r2SCAN shifted to the HSE06 gap gives KCu4(PO4)3 [P-1] a long-wavelength index of refraction of 1.77, an ion-clamped dielectric constant of 3.13, a refractive index at 589 nm of 1.81, a Δn(λ → ∞) of 0.123, a Δn(589 nm) of 0.145 and an Abbe number of 23.

r2SCAN shifted to the HSE06 gap predicts that Cs2RbK(TeO3)2 [P-3m1] has a long-wavelength index of refraction of 1.73, an ion-clamped dielectric constant of 2.99, a refractive index at 589 nm of 1.76, a Δn(λ → ∞) of 0.079, a Δn(589 nm) of 0.090 and an Abbe number of 30.